compound	symmetry	functional	result
Ca$_2$Ru$_2$Si$_2$C	No. 12	r²SCAN	formation energy from the elements -0.62 eV per atom
C24H18CuN2O8	P-1	r²SCAN+rVV10	pressure derivative of the band gap 17.9 meV/GPa; calculated volume deformation potential of the band gap a$_V$ -0.21 eV; calculated rate of change of the minimum vertical gap with the natural logarithm of volume -0.16 eV; bulk modulus under hydrostatic loading 11.9 GPa